When La2S2Te in Fmmm is calculated with SevenNet-0 (machine-learned potential), the volume is 30.6 Å³ per atom.
When the (110) surface of Al2NiRu in P4/mmm (10.5 Å film) is calculated with GGA-PBEsol, the work function is 4.88 eV.
When Zn3CdP8 in C222 is calculated with PBE+D3, the volume is 19.6 Å³ per atom.
When a film with its surfaces parallel to the (0001) planes of Mo4Ta (about 14 Å thick ({111} on the underlying cubic axes), with Nb for the outermost Mo) is calculated with LDA, the calculated band gap is 0.00 eV.
When the (11-20) surface of MgGeN2 in P3m1 (4.8 Å film) is calculated with GGA-PBEsol, the surface energy is 1.39 J/m².
We ran HSE on LiAuS in Fddd and found that its calculated widest gap near the Fermi level is 2.267 eV and its calculated gap between filled and empty levels is 2.267 eV.
We ran GGA-PBE on the (11-20) surface of ordered Mg0.5Zn0.5O in R3m (6.5 Å film) and found that its surface energy is 1.08 J/m².
We ran MACE-MPA-0+D3(BJ) (machine-learned potential) on Ga2SeS in P-3m1 and found that its volume is 23.5 Å³ per atom.
We ran LDA on a freestanding sheet of Ga2InSe3 in Cm (1 layer) (remark: doubtful) and found that its ionization potential is 5.95 eV.
When the neutral point defect H_i in 2H-WS2 in P6_3/mmc (24-atom cell, W-rich) is calculated with PBE+D3(BJ), the defect formation energy is 1.66 eV.
We ran HSE03 on a sheet of Ga6Te3Se2S and found that its calculated band gap is 1.71 eV.
We ran GGA-PBEsol on the (100) surface of Ir2CeSi2 in I4/mmm (4.1 Å film) and found that its work function is 4.45 eV.